According to transition-state theory on rev-vdW-DF2//r2SCAN+rVV10, (diethylamino)trimethylsilane adsorbed on NH2/NH-terminated amorphous Si3N4 (4.3 NH2/nm², 4.3 NH/nm²) (10 Pa gas pressure, 1.16 nm² cell) (remark: not checked against measurements; one patch of a glass that a learned potential made; the slab has a lower form) has a log₁₀ of the equilibrium fractional surface coverage of the undissociated molecule at 250 °C, reactions excluded of -8.0.